RS-DDH gives Tl<sub>In</sub> in InPS<sub>3</sub>Se [P1] (25% Tl doping) a computed widest gap near the Fermi level of 2.699 eV and a computed gap between filled and empty levels of 2.699 eV.
r2SCAN meta-GGA predicts that Co<sub>Pt</sub> (next to 4 Pt and 8 Ti) in Ti<sub>5</sub>Pt<sub>3</sub> [Cmmm] (substitution level 1/12) has a substitution energy of 1.59 eV.
GGA-PBEsol gives ZrTiSn [I4/mmm] a bulk modulus of 117 GPa.
GGA-PBEsol predicts that the (100) surface of Ag<sub>2</sub>GeO<sub>3</sub> [Cmc2<sub>1</sub>] (9.7-Å-thick slab) has a surface energy of 0.22 J/m².
HSE06 hybrid DFT gives the (100) surface of VRuNiGa [I-4m2] (5.7-Å-thick slab) (remark: doubtful: it includes the strain energy of another functional's geometry) a surface energy of 2.71 J/m².
SevenNet-0 (machine-learned potential) gives Mo<sub>3</sub>WRh<sub>8</sub> [Cm] a volume of 14.6 Å³ per atom.
GGA-PBEsol gives the (001) surface of Mg2YGa4 [C2/c] (11.5 Å film) a work function of 4.00 eV.
DFT-LDA gives a (11-20)-oriented Sr2AuN surface [#160] (thickness t = 7.6 Å) an electron affinity of 2.23 eV.
HSEsol predicts that the (10-10) surface of CaPd<sub>4</sub>Ga<sub>2</sub>Al [R-3m] (5.0-Å-thick slab) (remark: doubtful) has a density of states within about 0.2 eV of the Fermi level of 0.284 states/eV per atom.
GGA-PBEsol gives ScInGaAlO<sub>6</sub> [R3] a volume of 10.3 Å³ per atom.
HSE06 hybrid DFT predicts that the (010) surface of double perovskite Sr<sub>2</sub>LuNbO<sub>6</sub> (11.6-Å-thick slab) has a surface energy of 1.16 J/m².
r2SCAN meta-GGA gives Ta<sub>2</sub>Sn<sub>3</sub>S<sub>2</sub>Se<sub>8</sub> [P3m1] a density of states within about 0.4 eV of the Fermi level of 0.300 states/eV per atom.
GGA-PBEsol predicts that the (100) surface of Co<sub>2</sub>Zn<sub>2</sub>Ga [P4/mbm] (5.9-Å-thick slab) has a net moment of 0.34 μB per atom.
r2SCAN+D3(BJ) predicts that a 2D sheet of Li<sub>2</sub>H<sub>6</sub>PtO<sub>6</sub> [P-3] (1L) has an electron affinity of 1.63 eV.
HSE06 hybrid DFT predicts that Zn8S5Te3 [P3m1] has a lattice constant a of 8.062 Å and a lattice constant c of 26.39 Å.
rev-vdW-DF2 predicts that HfZrTiSe<sub>6</sub> [Cm] has a density of states within about 0.4 eV of the Fermi level of 0.248 states/eV per atom and an energy of mixing from Zr2TiSe6 and Hf2TiSe6 in the C2/m structure of 0.173 meV/atom.
DFT-LDA gives Co<sub>6</sub>BSi<sub>2</sub> [P-62m] (remark: doubtful) a volume of 9.5 Å³ per atom.
vdW-DF-C09 predicts that the (001) surface of RbAu<sub>2</sub>AsS<sub>4</sub> [I222] (8.6-Å-thick slab) (remark: doubtful: it includes the strain energy of another functional's geometry) has a surface energy of 0.29 J/m².
HSEsol predicts that the (100) surface of Sr<sub>5</sub>S<sub>4</sub>Se [C2/m] (6.1-Å-thick slab) has an electron affinity of 2.70 eV.
rVV10 gives a neutral H interstitial in H2HgNCl [Pmma] (40-atom cell) a largest shift of a host atom of 1.839 Å.
HSEsol gives the (110) surface of Ti4Ga5Sn [P4/m] (9.0 Å film) a computed band gap of 0.00 eV.
optB88-vdW predicts that La<sub>8</sub>Si<sub>5</sub>As [I-4] has a density of states within about 0.4 eV of the Fermi level of 0.689 states/eV per atom.
PET-OMat-S+D3(BJ) (machine-learned potential) gives Cd<sub>Zn</sub> (site 1 of 2) in Sr<sub>2</sub>Zn<sub>2</sub>As<sub>3</sub> [C2/m] (substitution level 1/12) a substitution energy of 0.19 eV.
vdW-DF-cx predicts that a 2D sheet of ZrSnSe<sub>4</sub> [P2/m] (thickness of 2 layers) has a computed band gap of 0.00 eV.